DFT results

compound; system; method; remark; decadic logarithm of the rate per molecule (s⁻¹) at T = 200 °C with 100 Pa of the co-reactant; decadic logarithm of the rate per molecule (s⁻¹) at T = 300 °C with 100 Pa of the co-reactant; decadic logarithm of the rate per molecule (s⁻¹) at T = 400 °C with 100 Pa of the co-reactant
gas-phase reaction SbI3 + H2O → SbI2(OH) + HI; -; transition-state theory on r²SCAN-D4//PBE0-D3(BJ); "not checked against measurements; the saddle lies below the separated products; the barrier from the reactants' complex may be much higher"; -2.9; -1.9; -1.2
the gas-phase reaction Ti(OMe)4 + HF → TiF(OMe)3 + MeOH; -; transition-state theory on ωB97M-V//PBE0-D3(BJ); "not checked against measurements; the reactants first form a complex; the barrier from the reactants' complex may be much higher"; 5.1; 4.7; 4.4
gas-phase reaction RhCp(cod) + H2 → RhH(cod) + CpH; cod: 1,5-cyclooctadiene; transition-state theory on r²SCAN-D4//PBE0-D3(BJ); "not checked against measurements; the saddle lies below the separated products; oxidative addition wasn't searched"; -12.7; -8.8; -6.6
gas-phase reaction IrCl3 + H2 → IrHCl2 + HCl; -; transition-state theory on PBE0-D3(BJ)//ωB97M-V; "not checked against measurements; oxidative addition wasn't searched"; 2.1; 2.5; 2.9
gas-phase reaction Sn(iPr)(NMe2)3 + H2O → Sn(iPr)(NMe2)2(OH) + HNMe2; -; transition-state theory on r²SCAN-D4//PBE0-D3(BJ); "not checked against measurements; the reactants first form a complex; the barrier from the reactants' complex may be much higher"; 3.5; 3.3; 3.2
gas-phase reaction PEt3 + HF → PEt2F + C2H6; -; transition-state theory on ωB97M(2)//PBE0-D3(BJ); "not checked against measurements; the barrier from the reactants' complex may be much higher"; -24.6; -19.7; -16.3
gas-phase reaction ZrCp2Cl2 + HF → ZrCp2FCl + HCl; -; transition-state theory on ωB97M-V//PBE0-D3(BJ); "not checked against measurements; the barrier from the reactants' complex may be much higher"; 0.8; 1.1; 1.2
the gas-phase reaction Hf(NEt2)4 + H2O → Hf(NEt2)3(OH) + HNEt2; -; transition-state theory on ωB97M-V//PBE0-D3(BJ); "not checked against measurements; the reactants first form a complex; the barrier from the reactants' complex may be much higher"; 4.2; 3.8; 3.5
gas-phase reaction Hf(MeCp)2Me(OMe) + H2O → Hf(MeCp)2Me(OH) + MeOH; -; transition-state theory on ωB97M(2)//PBE0-D3(BJ); "not checked against measurements; the barrier from the reactants' complex may be much higher"; -1.3; -0.8; -0.5
gas-phase reaction PH2(tBu) + HF → PH(tBu)F + H2; -; transition-state theory on r²SCAN-D4//PBE0-D3(BJ); "not checked against measurements; the barrier from the reactants' complex may be much higher"; -21.1; -16.9; -13.9
the gas-phase reaction Zr(OEt)4 + H2S → Zr(OEt)3(SH) + EtOH; -; transition-state theory on ωB97M(2)//PBE0-D3(BJ); "not checked against measurements; the saddle lies below the separated products; the barrier from the reactants' complex may be much higher"; 0.4; 0.7; 1.0
gas-phase reaction Ru(iPr-amd)2(CO)2 + H2 → RuH(iPr-amd)(CO)2 + HiPr-amd; iPr-amd: N,N'-diisopropylacetamidinato; transition-state theory on ωB97M(2)//PBE0-D3(BJ); "not checked against measurements; oxidative addition wasn't searched"; -10.4; -7.8; -6.0
gas-phase reaction HfI4 + H2O → HfI3(OH) + HI; -; transition-state theory on ωB97M(2)//PBE0-D3(BJ); "not checked against measurements; the barrier from the reactants' complex may be much higher"; 0.3; 0.8; 1.3
the gas-phase reaction PI3 + NH3 → PI2(NH2) + HI; -; transition-state theory on ωB97M(2)//PBE0-D3(BJ); "not checked against measurements; the barrier from the reactants' complex may be much higher"; -1.0; -0.3; 0.2
gas-phase reaction Zr(OtBu)4 + NH3 → Zr(NH2)(OtBu)3 + tBuOH; -; transition-state theory on PBE0-D3(BJ); "not checked against measurements; the saddle lies below the separated products; the barrier from the reactants' complex may be much higher"; -4.0; -3.3; -2.8
the gas-phase reaction TiBr4 + SiH4 → TiHBr3 + SiH3Br; -; transition-state theory on PBE0-D3(BJ); not checked against measurements; -8.6; -6.5; -5.0
gas-phase reaction ZnMe2 + NH3 → ZnMe(NH2) + CH4; -; transition-state theory on CCSD(T)//PBE0-D3(BJ); "not checked against measurements; the barrier from the reactants' complex may be much higher"; -8.8; -6.5; -5.0
gas-phase reaction MoBr4 + SiH4 → MoHBr3 + SiH3Br; -; transition-state theory on ωB97M(2)//PBE0-D3(BJ); "not checked against measurements; oxidative addition wasn't searched"; -7.6; -5.6; -4.2
gas-phase reaction SnI4 + NH3 → SnI3(NH2) + HI; -; transition-state theory on CCSD(T)//ωB97M-V; "not checked against measurements; the saddle lies below the separated products; the barrier from the reactants' complex may be much higher"; -5.9; -4.3; -3.1
gas-phase reaction Ta(NMe2)5 + H2 → TaH(NMe2)4 + HNMe2; -; transition-state theory on PBE0-D3(BJ); not checked against measurements; -5.0; -3.4; -2.4
the gas-phase reaction SiH2I2 + NH3 → SiHI2(NH2) + H2; -; transition-state theory on ωB97M(2)//PBE0-D3(BJ); "not checked against measurements; the barrier from the reactants' complex may be much higher"; -14.1; -11.1; -9.0
gas-phase reaction In(Me-amd) + H2O → In(OH) + HMe-amd; Me-amd: N,N'-dimethylacetamidinato; transition-state theory on ωB97M(2)//PBE0-D3(BJ); "not checked against measurements; the saddle lies below the separated products; the reactants first form a complex; the barrier from the reactants' complex may be much higher"; 3.9; 3.6; 3.4
gas-phase reaction AlH3 + H2O → AlH2(OH) + H2; -; transition-state theory on CCSD(T)//PBE0-D3(BJ); "not checked against measurements; the reactants first form a complex; the barrier from the reactants' complex may be much higher"; 5.3; 5.0; 4.8
gas-phase reaction In(acac)3 + NH3 → In(NH2)(acac)2 + Hacac; acac: acetylacetonato; transition-state theory on PBE0-D3(BJ)//ωB97M-V; "not checked against measurements; the saddle lies below the separated products; the barrier from the reactants' complex may be much higher"; -5.1; -3.8; -2.9
gas-phase reaction TiI4 + H2 → TiHI3 + HI; -; transition-state theory on ωB97M-V//PBE0-D3(BJ); not checked against measurements; -12.5; -9.4; -7.3
gas-phase reaction NbBr5 + H2O → NbBr4(OH) + HBr; -; transition-state theory on ωB97M(2)//PBE0-D3(BJ); "not checked against measurements; the barrier from the reactants' complex may be much higher"; 0.0; 0.5; 0.8
gas-phase reaction Ga(NEtMe)3 + NH3 → Ga(NH2)(NEtMe)2 + HNEtMe; -; transition-state theory on r²SCAN-D4//PBE0-D3(BJ); "not checked against measurements; the saddle lies below the separated products; the reactants first form a complex; the barrier from the reactants' complex may be much higher"; 3.6; 3.3; 3.1
the gas-phase reaction Sb(OMe)3 + NH3 → Sb(NH2)(OMe)2 + MeOH; -; transition-state theory on ωB97M-V//PBE0-D3(BJ); "not checked against measurements; the barrier from the reactants' complex may be much higher"; -4.2; -3.1; -2.3
the gas-phase reaction Ga(tBu)3 + HF → Ga(tBu)2F + isobutane; -; transition-state theory on CCSD(T)//PBE0-D3(BJ); "not checked against measurements; the barrier from the reactants' complex may be much higher"; 0.6; 1.0; 1.3
gas-phase reaction GeI4 + HF → GeFI3 + HI; -; transition-state theory on ωB97M(2)//PBE0-D3(BJ); "not checked against measurements; the barrier from the reactants' complex may be much higher"; -11.1; -8.6; -6.8
gas-phase reaction SiH2Me2 + NH3 → SiHMe2(NH2) + H2; -; transition-state theory on CCSD(T)//PBE0-D3(BJ); "not checked against measurements; the barrier from the reactants' complex may be much higher"; -16.8; -13.4; -11.0
gas-phase reaction Sr(iPr-amd)2 + H2O → Sr(OH)(iPr-amd) + HiPr-amd; iPr-amd: N,N'-diisopropylacetamidinato; transition-state theory on ωB97M(2)//PBE0-D3(BJ); "not checked against measurements; the saddle lies below the separated products; the reactants first form a complex; the barrier from the reactants' complex may be much higher"; 5.4; 6.2; 6.7